Computed values

We ran hybrid DFT (HSE06) on N_O in amorphous In-Ga-Zn-O (In:Ga:Zn = 2:1:3) (on the O site with neighbors In (2.10 Å), In (2.10 Å), Zn (2.17 Å) and In (2.26 Å) in the pristine host) (remark: a learned potential made the glass; not checked against measurements, and a related check on crystals missed; a single hole may be bound too weakly; one site in one model) and found that its effective Hubbard correlation energy U of the defect is 0.02 eV. We ran hybrid DFT (HSE06) on near-interface N vacancy in Al₂O₃/GaN(0001) (in GaN, 1.5 Å from interface 1 (GaN (0001), Ga face, against Al₂O₃), 4 Ga neighbours) (remark: one site in one model; not converged with the cell's size; this method missed its lab check) and found that its effective U for charge state -1 is 1.38 eV and its effective U for charge state -2 is -0.07 eV. When a Si vacancy near the SiO₂/Si₀.₇₅Ge₀.₂₅(001) interface (Si₀.₇₅Ge₀.₂₅ strained to Si) (d_int = 4.8 Å in Si₀.₇₅Ge₀.₂₅ (interface #2), 1NN shell: 1 Ge, 3 Si) is calculated with hybrid DFT (HSE06) (remark: one site in one model; a nearby site is lower; a lower state of another sort isn't counted; this method missed its lab check), the effective U for charge state 0 is 0.68 eV. We ran hybrid DFT (HSE06) on a near-interface hydrogen interstitial in HfO₂/SiO₂/strained Si₀.₇₅Ge₀.₂₅(001) (lattice-matched in plane to Si) (bottom (001) Si₀.₇₅Ge₀.₂₅/SiO₂ interface #4, site 0.4 Å into Si₀.₇₅Ge₀.₂₅, 2-fold coordinated to Si at q = +1, 1-fold to Si at q = -1) (remark: one site in one model; this method missed its lab check) and found that its effective U for charge state 0 is -0.57 eV. When a Si dangling bond (backed by three Si, a centre of the Pb family) near the interface of SiO2 on Si(001) under 1.5% biaxial tension (z = 0.9 Å into Si, with z = 0 at interface 1) is calculated with TASK (remark: one site in one model; the same calculation in HSE06 failed its lab check), the effective U for charge state 0 is 0.94 eV. When an O vacancy near the interface of Hf₀.₅Zr₀.₅O₂ on SiO₂ on Si(001) (4.7 Å into the amorphous Hf0.5Zr0.5O2 from interface 3, the second interface of SiO2 with Hf0.5Zr0.5O2, at a site bonded to 2 Hf + 1 Zr) is calculated with hybrid DFT (HSE06) (remark: one site in one model; includes a wider rearrangement of the stack; not converged with the cell's size; a lower structure may be missing; this method missed its lab check), the effective U for charge state +1 is -0.77 eV. We ran hybrid DFT (HSE06) on O_i in a-InGaZnO₄ (where the defect of charge 0 is a peroxide species, first O coordinated to Ga at 1.88 Å and Zn at 1.98 Å, second to Zn at 2.02 Å and In at 2.45 Å) (remark: a learned potential made the glass; not checked against measurements, and a related check on crystals missed; a single hole may be bound too weakly; one site in one model; includes a lasting rearrangement of the glass) and found that its effective Hubbard correlation energy U of the defect is -0.66 eV. We ran DD-PBE0 on amorphous indium zinc oxide (In:Zn = 5:1 in atomic ratio) with interstitial oxygen (at a site where it rests at charge 0 as a peroxide ion, with O bonded to In at 2.19 Å, In at 2.26 Å, In at 2.37 Å, and O bonded to In at 2.18 Å, Zn at 2.20 Å, In at 2.23 Å) (remark: a learned potential made the glass; not checked against measurements, and a related check on crystals missed; a single hole may be bound too weakly; one site in one model; a lower form of another sort isn't counted) and found that its effective Hubbard correlation energy U of the defect is -0.83 eV. We ran HISS on an interfacial Ge dangling bond (Si₂Ge back-bonds) at SiO₂ on unstrained Si₀.₂₅Ge₀.₇₅(001) (depth in Si₀.₂₅Ge₀.₇₅ = 0.9 Å, relative to interface 1) (remark: one site in one model; the same calculation in HSE06 failed its lab check on Si and SiC) and found that its effective U for charge state 0 is 0.86 eV. We ran DFT (r2SCAN) on N_O in amorphous In-Ga-Zn-O (In:Ga:Zn = 2:1:1) (at an O site with original Zn–O bonds of 1.92 and 2.02 Å and In–O bonds of 2.09 and 2.15 Å) (remark: a learned potential made the glass; not checked against measurements, and a related check on crystals missed; a single hole may be bound too weakly; one site in one model) and found that its effective Hubbard correlation energy U of the defect is 0.09 eV. When N on O's site in amorphous In-Ga-Zn oxide (In:Ga:Zn = 2:3:1) (at an O site originally bonded to Ga at 1.95 Å, Ga at 2.12 Å, In at 2.13 Å, In at 2.30 Å) is calculated with HSE06 (relaxed in HSE06) (remark: a learned potential made the glass; not checked against measurements, and a related check on crystals missed; one site in one model), the effective Hubbard correlation energy U of the defect is -0.45 eV. When O interstitial in amorphous In-Ga-Zn-O (In:Ga:Zn = 1:4:1) (at a site where it rests at charge 0 as a peroxide ion, with O bonded to Zn at 1.96 Å, Ga at 2.08 Å, and O bonded to Ga at 1.88 Å, Zn at 2.08 Å) is calculated with DD-PBE0 (remark: a learned potential made the glass; not checked against measurements, and a related check on crystals missed; a single hole may be bound too weakly; one site in one model), the effective Hubbard correlation energy U of the defect is -0.62 eV.